When the O atom (of those within 4 Å) whose 1s level changes most at an O vacancy (charge +2) in a-InGaZnO (In:Ga:Zn = 1:3:2) is calculated with r2SCAN with half a core hole (remark: such values missed their lab check; a learned potential made the glass; some sites include a lasting rearrangement of the glass), the centroid of the O K-edge X-ray absorption spectrum between 528 and 548 eV, broadened by 1 eV, aligned to the experimental peak of ZnO and averaged over the 3 sites where O is coordinated by 1 In, 1 Ga and 1 Zn is 538.62 eV, the centroid of the O K-edge X-ray absorption spectrum between 528 and 548 eV, broadened by 1 eV, aligned to the experimental peak of ZnO and averaged over the 3 sites where O is coordinated by 1 In, 1 Ga and 2 Zn is 538.76 eV, the E_onset(defect) − E_onset(defect-free) for the O K edge of the same atom, averaged over 33 sites is -0.19 eV, the O K-edge XANES onset shift vs. the same atom without the defect (min of 33 sites) is -1.20 eV, the O K-edge absorption onset shift relative to the same atom without the defect, maximum over 33 sites is 0.75 eV and the standard deviation (1σ) of the O K-edge absorption onset shift over 33 sites is 0.53 eV.

When the Sb PKA in Sb2Te3 (tetradymite-type host, struck atom bonded to 6 Te, 140-atom supercell, 0 K, lattice from r2SCAN+rVV10, kick about 3° from [10-10], 42° from a neighbour bond, straight-line path 2.1 Å from the Te atom 2.4 Å ahead, one MD trajectory after a 9.95 eV recoil) is calculated with HSE06 on r2SCAN geometries (remark: not checked against measurements), the highest potential energy of any trajectory frame, referenced to the ideal crystal is 7.10 eV.

We ran LAK on r2SCAN geometries on an O atom (bonded to 4 In at 2.21 to 2.23 Å) in amorphous In-Zn oxide (In:Zn = 5:1) (defect-free, quenched sample 7) (remark: such values missed their lab check; a learned potential made the glass; the sign means little, as η is near 1) and found that its ¹⁷O quadrupole coupling constant (C_Q) is 1.21 MHz.

We ran r2SCAN meta-GGA on substitutional Si on the Hf site complexed with substitutional Sr on the Hf site (SiHf–SrHf) in ordered Hf0.5Zr0.5O2 in Pc, monoclinic (polar orthorhombic phase, Hf and Zr in alternate (001) planes, charge -2, C1 symmetry, atom: the defect's Si, with 4 O as neighbours) and found that its Einstein frequency along the stiffest axis (all other atoms fixed) is 626 1/cm, its Einstein-oscillator wavenumber ν̃_E for one atom vibrating along its second-stiffest axis in an otherwise rigid lattice is 576 1/cm and its lowest principal Einstein frequency of the atom with the rest of the lattice held fixed is 531 1/cm.

We ran r2SCAN meta-GGA on AlN in F-43m, cubic (under uniaxial tension along [111], all other stress components relaxed) and found that its relative change in volume ΔV/V_0 under 15% tensile strain is 13.1 %, its relative change in volume ΔV/V_0 under 16.2% tensile strain is 14.4 % and its relative change in volume ΔV/V_0 under 17.5% tensile strain is 15.8 %.

We ran r2SCAN on r2SCAN+rVV10 geometries on a surface O atom (bonded to Cu, and to C and Al of the adsorbate; 1.2 Å above the adsorbate-free surface's top heavy atom) beside reacted AlEt3 (split into C4H10Al (on Cu and O) and C2H5O (with O from the slab, with no bond to the surface)) on bare Cu2O(111) (coverage 0.81 per nm²) (remark: another termination may be more stable; the surface is metastable, as it has a lower form; other products may be lower) and found that its Bader effective charge of oxygen in the ground state is -1.30 e and its Bader charge of O with the core hole (hole charge included) is -0.79 e.

We ran r2SCAN ΔSCF on r2SCAN+rVV10 geometries on a C atom (in C11H20O2; bonded to O and 2 C, and to N of the surface) of reacted 2,2,6,6-tetramethyl-3,5-heptanedione (enol) (inserted into a surface Si-N bond) on amorphous Si3N4 with areal densities of 4.3 × 10¹⁴ NH2/cm² and 4.3 × 10¹⁴ NH/cm² (adsorbed at a surface density of 0.43 × 10¹⁴ per cm²) (remark: not checked against measurements; one small patch, and a learned potential made the glass; the surface is metastable, as it has a lower form; other products may be lower) and found that its core-level C 1s binding-energy shift (relative to C bonded to O and 2 C in gaseous Hthd, 1.25, 1.43 and 1.53 Å from its heavy neighbours) is -1.13 eV, its initial-state part of the C 1s shift (relative to C bonded to O and 2 C in gaseous Hthd, 1.25, 1.43 and 1.53 Å from its heavy neighbours) is -0.08 eV and its final-state (screening) part of the C 1s shift (relative to C bonded to O and 2 C in gaseous Hthd, 1.25, 1.43 and 1.53 Å from its heavy neighbours) is -1.05 eV.

We ran r2SCAN with half a core hole on an O atom (neighbours Zn at 2.00 Å (which has 4 O), Zn at 2.02 Å (4 O), In at 2.21 Å (5 O), In at 2.34 Å (6 O)) in a-InGaZnO (In:Ga:Zn = 1:1:4) (no defects, quench #5, broadening = 1 eV, energy calibrated to expt. ZnO peak) (remark: such values missed their lab check; a learned potential made the glass) and found that its onset energy of the oxygen K-edge NEXAFS spectrum at the 0.25 Mb level is 531.48 eV, its E_centroid (O K-edge XAS, 528–548 eV) is 538.18 eV, its O K-edge XAS peak position (1st of 2 peaks) is 533.3 eV and its O K-edge XAS peak position (peak 2 of 2) is 536.8 eV.